First-principles data

Task: estimate the r2SCAN+rVV10 result for a full inhibitor layer of butanethiol (bound by BuSH → C4H9S* + ½ H2) on Mo(110) (clean surface) (1.54 nm² cell, 5.9 molecules per nm²).
Answer: mean length of the S-Mo bonds to the surface 2.52 Å, mean Bader charge of a molecule's largest adsorbed fragment -0.62 e and change in the cell's dipole moment from the uninhibited surface (positive if its positive end points outward) 1.79 e Å